Computed values

trigonal CHfNTa (P3m1), (11-20)-oriented surface, d_slab = 6.2 Å / PET-MAD-S 1.6 (machine-learned potential) / surface energy 3.21 J/m2
cubic Cr4HfW (F-43m), substitutional copper on the chromium site, 1 out of 16 / DFT-PBEsol / density of states within about 0.4 eV of the Fermi level 0.955 states/eV per atom
trigonal N2VZr (P3m1) / r2SCAN+D3(BJ) / formation energy -1.53 eV/atom
tetragonal ScSnTe (P4/nmm) / DFT (r2SCAN) / density of states within about 0.4 eV of the Fermi level 0.443 states/eV per atom
tetragonal AgAuMg2 (P4/mmm), neutral magnesium antisite on the gold site, 32 atoms per supercell / DFT (r2SCAN) / mean outward shift of the defect site's first shell of neighbours 0.112 Å / largest shift of a host atom 0.168 Å
cubic AlFeMnTi (F-43m) / DFT-PBEsol / density of states within about 0.2 eV of the Fermi level 0.945 states/eV per atom / mean Fermi velocity 1.726 10⁵ m/s / spin polarisation near the Fermi level -92.82 % / shear modulus (Hill average) 95.71 GPa / Young's modulus (Hill average) 245.6 GPa / elastic constant C11 281.0 GPa
hexagonal GaLa6Sb2 (P-62m) / DFT-PBEsol / formation energy -0.74 eV/atom
Ti2MoS6, sheet / DFT-PBEsol / work function 6.06 eV